Simulation summary

[PBE] CuNiInSb (P21, no. 4), (2,2) superlattice (remark: doubtful: the result may have an error that comes from the set-up or the analysis): mean separation ⟨d⟩ between copper and its 9 closest neighbors = 2.820 Å